{"compound": "CaPbTeS", "space_group": "P4/mmm", "method": "MS0", "mixing energy relative to CaPbTe2 and CaPbS2 in the P4/mmm structure [meV/atom]": 119.6}